DFT results

Compound  Symmetry  Functional  Remark  Β of the conventional cell [°]
Cd1 Cl1 S1  P2_1/m  PBE+D3(BJ)  doubtful  99.87